PuB$_{6}$ (Pm$\bar{3}$m)
functional: DFT (r2SCAN)
⟨V$_{Bader}$⟩(Pu): 19.7 Å^3
⟨V$_{Bader}$⟩(B): 8.3 Å^3

BaRh$_{6}$Si$_{4}$ (P$\bar{6}$m2)
functional: DFT (r2SCAN)
Ba 5d PDOS at E$_{F}$ (states/eV/Ba atom): 0.29
Rh 4d PDOS at E$_{F}$ (states/eV/Rh atom): 0.37
Si 3p PDOS at E$_{F}$ (states/eV/Si atom): 0.14

BaCuTe2S4 (I-42m)
functional: DFT (r2SCAN)
Te 5p orbital occupancy per atom: 3.6
normalized first moment of the occupied Te 5p projected density of states about E$_{F}$: -3.55 eV
S 3p orbital occupancy per atom: 4.8
normalized first moment of the occupied S 3p projected density of states about E$_{F}$: -3.15 eV

Sc$_{4}$Ru$_{3}$Cu (P4/mmm)
functional: DFT (r2SCAN)
density of electronic states at ε$_{F}$: 0.47 per eV per atom

C$_{11}$H$_{15}$AgCl$_{2}$N$_{2}$O$_{6}$S (P2$_{1}$)
functional: r2SCAN+rVV10
average Bader charge of Cl: -0.23 e

Ti$_{7}$MoN$_{8}$ (Fm$\bar{3}$m)
functional: DFT (r2SCAN)
heat of formation: -1.74 eV/atom

Ca2LaNi4Ga2 (C2/m)
functional: DFT (r2SCAN)
ε$_{2}$ at 3 eV excluding the intraband (Drude) term: 9.1
ε$_{2}$ at 5 eV excluding the intraband (Drude) term: 4.8

Cs$_{2}$Rb$_{5}$O$_{2}$Br$_{3}$ (I4/mmm)
functional: r2SCAN+rVV10 shifted to the HSE06 gap
long-wavelength index of refraction: 1.66
optical permittivity ε$_{opt}$: 2.77
refractive index at 589 nm: 1.74
static electronic birefringence: 0.066
birefringence Δn at 589 nm: 0.136
direct absorption edge (α = 1 μm⁻¹): 2.17 eV

Sm2O2S (P-3m1)
functional: GW (G0W0 from r2SCAN)
remark: 4f levels left out
theoretical E$_{g}$^dir: 5.02 eV
QP weight at the VBM: 0.79
Z$_{CBM}$: 0.83

SrAuAl$_{4}$Ge$_{2}$ (R$\bar{3}$m)
functional: DFT (r2SCAN)
Sr 4d PDOS at E$_{F}$ (states/eV/Sr atom): 0.11
Au 5d PDOS at E$_{F}$ (states/eV/Au atom): 0.029
Al 3p PDOS at E$_{F}$ (states/eV/Al atom): 0.13
Ge 4s PDOS at E$_{F}$ (states/eV/Ge atom): 0.005
Ge 4p PDOS at E$_{F}$ (states/eV/Ge atom): 0.22

C$_{12}$H$_{10}$CrO$_{3}$S (P2$_{1}$)
functional: r2SCAN+rVV10
electron density-of-states effective mass: 9.4 m0
conduction band effective density of states N$_{c}$ at 300 K: 7.3e+20 cm⁻³
CB1–CB2 separation: 0.00 eV
m$_{h}$*: 24 m0
m*$_{DOS}$,h: 15 m0
valence band effective density of states N$_{v}$ at 300 K: 1.4e+21 cm⁻³

Zr$_{2}$VMo$_{3}$ (R$\bar{3}$m)
functional: DFT (r2SCAN)
cell volume per atom: 17.8 Å^3/atom

Ti$_{6}$NiC$_{4}$ (Cmcm)
functional: DFT (r2SCAN)
density of electronic states at ε$_{F}$: 0.31 per eV per atom

CoSeO3·H2O (P21/c)
functional: r2SCAN+U+rVV10
O 2p orbital occupancy per atom: 5.0
occupied O 2p band center relative to the valence band maximum: -3.73 eV

LiCuIn2S4 (I-4)
functional: DFT (r2SCAN)
conduction-band effective mass parallel to the ab plane: 0.21 m0
effective electron mass in the c direction: 0.23 m0

RbKFe$_{2}$Br$_{8}$ (P$\bar{1}$)
functional: r2SCAN+U+rVV10
effective mass of electrons: 14.00 m0

Ba$_{2}$YMoO$_{6}$ (P2$_{1}$/c)
functional: r2SCAN+U
depth of the opposite-spin VBM below the overall VBM: 1.68 eV
spin splitting between the conduction band edges: 0.53 eV

Ce2SnAt2 (R-3m)
functional: r2SCAN+rVV10
remark: One compound that might be among its lowest competing phases, Ce11Sn10 (structure by analogy, space group I4/mmm, with 42 atoms in its primitive cell), went uncalculated, so the energy above the hull may be too low
convex hull distance ΔE$_{hull}$: 0.0 meV atom⁻¹

La$_{3}$Ti$_{3}$O$_{8}$Se$_{2}$ (P2$_{1}$/m)
functional: r2SCAN+U
heat of formation: -3.31 eV/atom

C$_{8}$H$_{6}$N$_{6}$NiZn (C2/c)
functional: r2SCAN+rVV10 shifted to the HSE06 gap
direct absorption edge (α = 1 μm⁻¹): 5.23 eV
theoretical absorption onset relative to the band gap: 0.03 eV
direct absorption edge (α = 10 μm⁻¹): 5.56 eV
linear absorption coefficient (direct transitions, 589 nm): 0.00 per μm
limiting efficiency of a 0.5-micrometre-thick solar cell based on the direct absorption spectrum: 0.0 %

CaScAgAu (P4mm)
functional: DFT (r2SCAN)
maximum ρλ over the transport axes: 13.3 ×10⁻¹⁶ Ω m²

Mg$_{3}$MnTa$_{3}$N$_{8}$ (R$\bar{3}$m)
functional: DFT (r2SCAN)
unsigned quadrupole coupling constant (QCC) of Mn: 23.9 MHz
position of the highest-frequency peak in the manganese NQR spectrum: 7.16 MHz
V$_{zz}$ at the Ta nucleus: -9.64 ×10²¹ V/m²
electric field gradient asymmetry η at the tantalum nucleus: 0.66
unsigned quadrupole coupling constant (QCC) of Ta: 739 MHz
position of the highest-frequency peak in the tantalum NQR spectrum: 151 MHz

RbMnCl$_{3}$ (Pm$\bar{3}$m)
functional: hybrid DFT (HSE06)
magnitude of the largest Mn magnetic moment within atomic spheres: 4.48 μB
experiment: RbMnCl3 (phase not stated): ordered moment 3.9 μB (for Mn, 4.2 K, from (100)+(003)+(101) magnetic lines, neutron diffraction)

anti-ThCr2Si2-type Ce2BiO2 (I4/mmm)
functional: DFT (r2SCAN)
K: 52.1 GPa